Compound; Space group; Case; Method; Remark; Result
MgIn2SnO6; R3, no. 146; -; DFT (PBEsol); -; electron band mass 0.22 m₀
(11-20)-oriented CsYCdBr6 surface; P312, no. 149; 7.2-Å-thick slab; hybrid DFT (HSE06); -; calculated minimum direct energy gap 4.601 eV
Ba4CaTa3O12; Im-3m, no. 229; substitutional C impurity at the O site (next to 1 Ta), 8.33% C substitution; DFT (PBEsol); -; DOS within ~0.4 eV of EF 0.295 states/eV per atom
La2PtAl; R3m; -; optPBE-vdW; doubtful: it includes the strain energy of another functional's geometry; formation energy from the elements -0.74 eV per atom